Calculated properties

Formula, Symmetry, Method, Result
La5Rh2Bi, I4/mcm, DFT-r2SCAN, resistivity–mean free path product along the worst axis 52.0 ×10⁻¹⁶ Ω m²; transport spin polarisation -11 %
tetragonal Cs2TlMg2Br7, I4/mmm, r²SCAN+rVV10, electron effective mass m* 0.47 m_0
orthorhombic C4H7AsO2S2, Fdd2, r²SCAN+rVV10, minimum hydrogen–oxygen bond distance d_min 0.98 Å; minimum carbon–hydrogen bond distance d_min 1.09 Å; minimum carbon–oxygen bond distance d_min 1.42 Å; minimum carbon–sulfur bond distance d_min 1.82 Å; minimum arsenic–oxygen bond distance d_min 1.83 Å
Rb2KHg2F7, I4/mmm, DFT-r2SCAN, formation energy -2.27 eV per atom
monoclinic La2AlSn, P21/m, DFT-r2SCAN, volume magnetization μ0M 0.095 T; Fermi-level spin polarization 46 %
CrMn2Co, Fm-3m, DFT-r2SCAN, Cr 3d contribution to N(EF) in states per eV per Cr atom 0.35; Mn 3d contribution to N(EF) in states per eV per Mn atom 0.17; Co 3d contribution to N(EF) in states per eV per Co atom 0.17
monoclinic ordered Zr0.5Ti0.5RhSb, Pm, DFT-r2SCAN, minimum rhodium–antimony bond distance d_min 2.62 Å; minimum titanium–rhodium bond distance d_min 2.62 Å; minimum zirconium–rhodium bond distance d_min 2.69 Å
tetragonal ScTi2AuN, P4/mmm, DFT-r2SCAN, abs(CQ) for Ti 53.2 MHz; maximum titanium nuclear quadrupole resonance (NQR) frequency 11.3 MHz; EFG tensor eigenvalue Vzz for N 0.43 ×10²¹ V/m²; ηQ(N) 0.12; abs(CQ) for N 0.214 MHz; maximum nitrogen nuclear quadrupole resonance (NQR) frequency 0.167 MHz
Au3NbTe2Se2, Cmm2, r²SCAN+rVV10, electron density-of-states effective mass 0.52 m_0; effective density of states in the conduction band at room temperature 9.3e+18 cm^-3; energy separation to the next conduction band 0.46 eV; mh* 0.39 m_0; valence band DOS mass 0.42 m_0; effective valence band density of states (300 K) 6.9e+18 cm^-3
CuCo3Sn2S8, Imm2, DFT-r2SCAN, EFG tensor eigenvalue Vzz for Cu 1.74 ×10²¹ V/m²; ηQ(Cu) 0.39; abs(CQ) for Cu 9.23 MHz; maximum copper nuclear quadrupole resonance (NQR) frequency 4.73 MHz; EFG tensor eigenvalue Vzz for Sn -3.86 ×10²¹ V/m²; ηQ(Sn) 0.47
monoclinic Ca2CrAsO6, P21/m, DFT-HSE06, theoretical lowest direct bandgap 3.23 eV
Ca2Al3Sn, R-3m, DFT-r2SCAN, average QTAIM atomic volume of Ca 15.0 Å³; average QTAIM atomic volume of Al 23.1 Å³; average QTAIM atomic volume of Sn 36.2 Å³